## Al(MeCp)I adsorbed on Al-terminated D023-ZrAl3(110)
rev-vdW-DF2 results
remark: some starts fell apart, so it may be short-lived
shortest Al–Zr bond length between adsorbate and surface: 2.70 Å
minimum Al-Al bond length between adsorbate and surface: 2.84 Å
shortest I–Al bond length between adsorbate and surface: 2.78 Å
longest carbon-carbon bond length in the adsorbate: 1.49 Å
maximum Al-C bond length within the adsorbate: 2.48 Å
length of the Al–I bond in the adsorbed state: 2.94 Å